Computed values

r²SCAN+rVV10 gives MnIrPt6 (I4/mmm) (+2.4% biaxial strain in the (001) plane) a calculated electronic band gap of 0.00 eV.